According to r2SCAN+rVV10, TiB3 (space group C2/m) has a calculated band gap of 0.00 eV.

At the N12 level, In6Se3S (space group Pm) shows a volume of 26.1 Å³/atom.

At the optB86b-vdW level, Zr2TiPd2In3 (space group Amm2) shows a density of states within about 0.2 eV of the Fermi level of 0.815 states/eV per atom, a spin polarisation near the Fermi level of 6.20 % and a largest spin moment on one atom of 0.323 μB.

At the DFT-r2SCAN level, Al2In2N2PAs (space group Pmm2) (ε_biax = -1% in the (100) plane) shows a lowest optical phonon at the zone centre (negative if imaginary) of 88.59 cm⁻¹.